DFT results

Task: estimate the r2SCAN+rVV10 result for ordered Rb1.5Na0.5ThS3 (space group #12).
Answer: energy separation between the two highest valence bands 0.00 eV

Task: estimate the r²SCAN result for Tb2Ni2Sn (space group #71).
Answer: spectral reflectance R(λ) at 450 nm 49 %, spectral reflectance R(λ) at 550 nm 54 %, spectral reflectance R(λ) at 633 nm 55 % and spectral reflectance R(λ) at 650 nm 55 %

Q: What does r²SCAN give for Ti2MnSi2 (space group Immm)?
A: The volume per atom is 14.5 Å³ per atom.

Measurements on ZnAs2 (monoclinic, P21/c) find a hole mass of 2.45 m_e.
Q: What does r²SCAN give for zinc diarsenide (space group #98)?
A: The n-type DOS effective mass is 0.24 mₑ, the effective conduction band density of states (300 K) is 3e+18 cm⁻³, the energy separation to the next conduction band is 1.82 eV, the effective hole mass is 0.29 mₑ, the hole DOS mass m_dh is 0.28 mₑ and the hole effective density of states (Nv) at 300 K is 3.8e+18 cm⁻³.